We ran r2SCAN meta-GGA on KZnAs (P-6m2) and found that its elastic shear modulus is 25 GPa and its Young's modulus E is 61 GPa.
We ran r2SCAN meta-GGA on GdB2C (I41/amd) and found that its elastic shear modulus is 108 GPa and its Young's modulus E is 263 GPa.
We ran r²SCAN+rVV10 on 3R-ScAgO2 and found that its elastic shear modulus is 38 GPa and its Young's modulus E is 105 GPa.
We ran r2SCAN meta-GGA on monoclinic Ir2Ni2W (C2/m) and found that its elastic shear modulus is 129 GPa and its Young's modulus E is 339 GPa.
We ran r2SCAN meta-GGA on rhombohedral calcium magnesium carbonate (R-3c) and found that its elastic shear modulus is 39 GPa and its Young's modulus E is 103 GPa. As measured, CaMg(CO3)2 (dolomite, R-3) has a shear modulus of 45.7 GPa (single crystal, 298 K, isotropic average) and a Young's modulus of 116.6 GPa.
We ran DFT (PBE) on L21 SnPd2Tm and found that its elastic shear modulus is 27.2 GPa and its Young's modulus E is 76 GPa.
We ran r2SCAN meta-GGA on tetragonal NiLuC (P4_2/mmc) and found that its elastic shear modulus is 71 GPa and its Young's modulus E is 185 GPa.
We ran r2SCAN meta-GGA on tetragonal CoMnLuSi2 (I-4m2) and found that its elastic shear modulus is 81 GPa and its Young's modulus E is 202 GPa.
We ran r²SCAN+rVV10 on tetragonal MnBeGeTe4 (I-4) and found that its elastic shear modulus is 19.8 GPa and its Young's modulus E is 50.4 GPa.
When Th4U3Tc3 (P63mc) (no spin) is calculated with r2SCAN meta-GGA, the elastic shear modulus is 32.2 GPa and the Young's modulus E is 85.7 GPa.
We ran DFT (PBE) on rhombohedral copper chromium disulfide (R3m) and found that its elastic shear modulus is 42 GPa and its Young's modulus E is 108 GPa.
We ran r2SCAN meta-GGA on WRe2Ni (Cmcm) and found that its elastic shear modulus is 134 GPa and its Young's modulus E is 354 GPa.